Calculated properties

Crystal & Method & Remark & Bond dissociation enthalpy at 298 K [kJ/mol] & Gibbs energy of reaction at 298 K and 1 bar [kJ/mol] & Gibbs energy of reaction at 500 K and 1 bar [kJ/mol] & Gibbs energy of reaction at 700 K and 1 bar [kJ/mol] \\
\hline
gas-phase reaction SnF4(NH2Me) → SnF4 + MeNH2 & ωB97M-V//PBE0-D3(BJ) & not checked against measurements & 130.7 & 86 & 55 & 23 \\